- CsMg₂Cd₂As₃ in Pmmm, No. 47, on the lattice of CsMg2Zn2As3: r²SCAN nearest-neighbor distance averaged over all atoms 2.773 Å, mean Cd-site bond distance (CN = 8) 2.873 Å
- Fe₇Ni in Pmmm, No. 47, -2.25% biaxial strain in the (001) plane, other dimensions held: r²SCAN nearest-neighbor distance averaged over all atoms 2.419 Å, shortest Ni–neighbor distance in the first coordination shell 2.419 Å, longest Ni–X distance (X = first-shell neighbor) 2.453 Å
- TiMoS₂Te₂ in P3m1, No. 156, on the lattice of ZrMoS2Te2: r2SCAN+D3(BJ) nearest-neighbor distance averaged over all atoms 2.557 Å, mean Ti-site bond distance (CN = 3) 2.416 Å
- Ca₃Ag₄In₂ in C2/m, No. 12, +2.4% uniaxial strain along [100], other dimensions held: r²SCAN nearest-neighbor distance averaged over all atoms 2.940 Å, shortest Ca–neighbor distance in the first coordination shell 3.124 Å, longest Ca–X distance (X = first-shell neighbor) 3.872 Å